Sc5ZrZn4 in P4/mmm, (100) surface, ending in Zn (out of ZrZn4) over 5 Sc and, on the other side, ending in ZrZn3 (out of ZrZn4) over 5 Sc; r²SCAN; surface energy γ̄ (mean of top and bottom surfaces): 1.62 J/m^2; mean tensile surface stress averaged over in-plane directions: 1.4 N/m
(100) Pt2HfCa surface in P4/mmm, No. 123, half a plane of Pt termination above CaHf; r²SCAN; surface formation energy: 1.4 J/m^2
(101) PdIr3Ba2Sb4 surface in P-4m2, No. 115, half a plane of Ba termination above PdSb and, on the other side, half a plane of Ba termination above IrSb; r²SCAN; surface energy γ̄ (mean of top and bottom surfaces): 0.83 J/m^2; mean tensile surface stress averaged over in-plane directions: 1.3 N/m
Ba3SiN3 in Cmce, No. 64; r2SCAN+rVV10; exfoliation energy: 38.3 meV/Å²; exfoliation energy: 85 meV/atom; interlayer binding energy for an energetically more favourable stacking: 38.5 meV/Å²; monolayer DOS at EF: 0.25 per eV per atom; monolayer WF: 2.82 eV
monoclinic HfO2 in P21/c, Ta on Hf's site next to Zr on Hf's site; HSE06 (remark: shallow levels aren't counted); max. stable charge state: 1 e; lowest stable q: -1 e
(010) Gd2ZnS2O14Te2 surface in P-1, No. 2, O termination above O and OTe, from the bulk band edges; HSE06; ionization potential (IP): 8.4 eV
SnBa3TeS4 in Cmcm, No. 63, vacant S site, Wyckoff site 8g, x = 0.23, y = 0.23, z = 0.25, growth conditions minimizing the defect's E_form; r2SCAN+rVV10 with HSE06 band edges (remark: further charges may be stable); formation energy for EF in the middle of the band gap: 0.52 eV
monoclinic ZrO2, pair made of a Cl dopant on an O site and a C dopant on an O site; PBE0 (remark: a level of C_O–Cl_O may be missing); ε(4+/3+) − Ev: 3.00 eV; ε(3+/1-) − Ev: 3.23 eV; ε(1-/2-) − Ev: 5.56 eV